Simulation summary

With DFT-r2SCAN, we obtain for Hf3NiGe3 (C2/m) a ρ of 11.45 g/cm3, a ΔE vs. competing phases of 19 meV/atom, a crystal binding energy relative to isolated atoms of 5.81 eV atom⁻¹ and an electronic DOS g(EF) of 0.43 per eV per atom.
With r2SCAN+rVV10, we obtain for Cl6K4Mg (R-3c) a ρ of 2.19 g/cm3, a ΔE vs. competing phases of -6 meV/atom and a crystal binding energy relative to isolated atoms of 3.51 eV atom⁻¹.
Calculations on MgNiTi (P4/nmm) with DFT-r2SCAN yield a ρ of 4.64 g/cm3, a ΔE vs. competing phases of 42 meV/atom, a crystal binding energy relative to isolated atoms of 3.90 eV atom⁻¹ and an electronic DOS g(EF) of 0.86 per eV per atom.
Calculations on Bi3S6Sb (Pmc2_1) with r2SCAN+rVV10 yield a ρ of 6.26 g/cm3, a ΔE vs. competing phases of 3 meV/atom and a crystal binding energy relative to isolated atoms of 3.31 eV atom⁻¹.
Calculations on Zr3GeO8 (P-43m) with DFT-r2SCAN yield a ρ of 6.06 g/cm3, a ΔE vs. competing phases of -3 meV/atom and a crystal binding energy relative to isolated atoms of 6.91 eV atom⁻¹.
With DFT-r2SCAN, we obtain for La2Au12Ga7 (P-3) a ρ of 12.87 g/cm3, a ΔE vs. competing phases of 9 meV/atom, a crystal binding energy relative to isolated atoms of 3.72 eV atom⁻¹ and an electronic DOS g(EF) of 0.42 per eV per atom.
With r2SCAN+rVV10, we obtain for Cu7Si (Fm-3m) a ρ of 8.63 g/cm3, a ΔE vs. competing phases of 11 meV/atom, a crystal binding energy relative to isolated atoms of 4.26 eV atom⁻¹ and an electronic DOS g(EF) of 0.23 per eV per atom.
Calculations on Cr2V3 (I4/mmm) with DFT-r2SCAN yield a ρ of 6.75 g/cm3, a ΔE vs. competing phases of 19 meV/atom, a crystal binding energy relative to isolated atoms of 4.18 eV atom⁻¹ and an electronic DOS g(EF) of 0.96 per eV per atom.
Calculations on AlZr35 (P-6m2) (NSP calculation) with DFT-r2SCAN yield a ρ of 6.38 g/cm3, a crystal binding energy relative to isolated atoms of 5.64 eV atom⁻¹ and an electronic DOS g(EF) of 0.741 per eV per atom.
With r2SCAN0, we obtain for Y16FeW7O48 (P1) a ρ of 6.39 g/cm3 and a ΔE vs. competing phases of 50 meV/atom.
Calculations on AuLaO2 (P6_3/mmc) with DFT-r2SCAN yield a ρ of 7.88 g/cm3, a ΔE vs. competing phases of 60 meV/atom and a crystal binding energy relative to isolated atoms of 5.61 eV atom⁻¹.
With r2SCAN+rVV10, we obtain for Ni6Sc3Zn2 (Im-3m) a ρ of 6.67 g/cm3, a ΔE vs. competing phases of -10 meV/atom, a crystal binding energy relative to isolated atoms of 4.59 eV atom⁻¹ and an electronic DOS g(EF) of 0.47 per eV per atom.
Calculations on kesterite copper zinc tin selenide (I-4) with DFT-r2SCAN yield a ρ of 5.63 g/cm3, a ΔE vs. competing phases of 6 meV/atom and a crystal binding energy relative to isolated atoms of 3.30 eV atom⁻¹. Measurements on it find a density of 5.643 g/cm³ (calculated from measured lattice parameters).
Calculations on Ag16Mg7Ga8SnF56 (C2/m) with DFT-r2SCAN yield a ρ of 5.24 g/cm3, a ΔE vs. competing phases of 33 meV/atom and a crystal binding energy relative to isolated atoms of 4.01 eV atom⁻¹.
Calculations on Ag4Zn7In4SnTe16 (P1) (no spin) with HSEsol yield a ρ of 5.89 g/cm3.
With DFT-r2SCAN, we obtain for C5Ti4W (I4/m) a ρ of 7.15 g/cm3, a ΔE vs. competing phases of 4 meV/atom, a crystal binding energy relative to isolated atoms of 7.32 eV atom⁻¹ and an electronic DOS g(EF) of 0.26 per eV per atom.